Calculated properties

formula & space group & case & theory & phonon-induced electrical resistivity parallel to the basal plane at 300 K [μΩ cm] & phonon-limited resistivity along the c axis at 300 K [μΩ cm] & total EPC strength λ & average distance an electron travels between collisions at 300 K [nm] & experiment \\
\hline
Mo2InC & P-6m2 & - & r2SCAN meta-GGA & 33.32 & 69.45 & 0.740 & 3.092 & - \\
Y2SiSe & P4/mmm & on the lattice of Sc2SiSe & r2SCAN meta-GGA & 12.50 & 11.54 & 0.126 & 26.87 & - \\
TaNb2Pt3 & P4/mmm & - & r2SCAN meta-GGA & 10.62 & 11.66 & 0.349 & 9.123 & - \\
ScHfZnIn & P4mm & - & r2SCAN meta-GGA & 43.55 & 87.69 & 0.273 & 5.131 & - \\
ZrCuIn & P6_3/mmc & - & r2SCAN meta-GGA & 30.64 & 46.21 & 0.282 & 8.266 & - \\
RuIr & P4/nmm & on the lattice of RuNi & r2SCAN meta-GGA & 3.790 & 4.728 & 0.426 & 10.45 & - \\
Ti2SiN & R3m & - & r2SCAN meta-GGA & 8.392 & 60.91 & 0.246 & 12.32 & - \\
Pd5CdP & P4/mmm & on the lattice of Pd5GaP & DFT (PBEsol) & 10.21 & 8.350 & 0.190 & 16.40 & - \\
TaRu2Al3 & P4mm & - & r2SCAN meta-GGA & 39.97 & 124.3 & 0.422 & 4.973 & - \\
SrZnSi3 & I4mm & - & r2SCAN meta-GGA & 13.97 & 124.7 & 0.714 & 6.992 & - \\
Zr2C & P-3m1 & on the lattice of Ta2C & DFT (PBEsol) & 20.73 & 22.82 & 0.443 & 4.694 & - \\
LaAuGa2Al4 & P4/mmm & - & r2SCAN meta-GGA & 27.34 & 36.53 & 0.294 & 10.83 & - \\
Pt & - & +2% uniaxial strain along [001] & r2SCAN meta-GGA & 10.37 & 10.13 & 0.691 & 5.005 & unstrained Pt (Fm-3m): resistivity 10 μΩ cm (293 K, wire), electron–phonon coupling constant 0.6 (empirical, from tunnelling, Tc and specific heat); unstrained Pt (face-centered cubic, Fm-3m): resistivity 10.6 μΩ cm \\
BaCu3 & R-3m & on the lattice of BaPt3 & DFT (PBEsol) & 17.57 & 58.12 & 0.369 & 7.519 & - \\
BaCuZn2 & R3m & - & r2SCAN meta-GGA & 21.32 & 103.5 & 0.631 & 5.125 & - \\
Sc2TeSe & P-6m2 & - & r2SCAN meta-GGA & 57.01 & 42.54 & 0.308 & 4.861 & - \\